Calculations on CdZn3Ni4Pd2Pt2O16 (C2) with r²SCAN+U yield an energy above the convex hull of competing phases of 4 meV atom⁻¹. With r²SCAN, we obtain for Zn2Sb3As (P21/c) an energy above the convex hull of competing phases of 29 meV atom⁻¹. Calculations on La3Ti2Ge2Si2N11 (P42bc) with r²SCAN yield an energy above the convex hull of competing phases of 12 meV atom⁻¹. With r²SCAN, we obtain for MgZn3Sb4 (P21) an energy above the convex hull of competing phases of 29 meV atom⁻¹. Calculations on Ag2InAlSe4 (I-4) with r²SCAN yield an energy above the convex hull of competing phases of 1 meV atom⁻¹. Calculations on NaBO2 (I-42d) with HSE06 yield an energy above the convex hull of competing phases of 81 meV atom⁻¹. Calculations on C2H4B7N7 (Pm) with r²SCAN+rVV10 yield an energy above the convex hull of competing phases of 10 meV atom⁻¹. Calculations on LiTl2ZnScTe4 (R3m) with r²SCAN yield an energy above the convex hull of competing phases of 31 meV atom⁻¹. With r²SCAN+rVV10, we obtain for Ta5Sn2Ge (I4/mcm) an energy above the convex hull of competing phases of 44 meV atom⁻¹ and a Fermi-level density of states of 0.44 per eV per atom. Calculations on KPbLaSn2Te5 (R3m) with HSE06+D3 yield an energy above the convex hull of competing phases of 27 meV atom⁻¹. Calculations on MgAl2SiP4 (Pmc21) with r²SCAN yield an energy above the convex hull of competing phases of 8 meV atom⁻¹. Calculations on CdTe2 (Cc) with r²SCAN+rVV10 yield an energy above the convex hull of competing phases of 77 meV atom⁻¹. Calculations on CrMnSi4 (P6222) with r²SCAN yield an energy above the convex hull of competing phases of 65 meV atom⁻¹ and a cohesive energy of 4.42 eV per atom. With r²SCAN, we obtain for Al4GeO8 (P-4m2) an energy above the convex hull of competing phases of 27 meV atom⁻¹. Calculations on Ag6TlSe (Cmcm) with r²SCAN+rVV10 yield an energy above the convex hull of competing phases of 19 meV atom⁻¹ and a Fermi-level density of states of 0.21 per eV per atom. With r²SCAN+U, we obtain for Bi3Co2NbO9 (P21/c) an energy above the convex hull of competing phases of 34 meV atom⁻¹.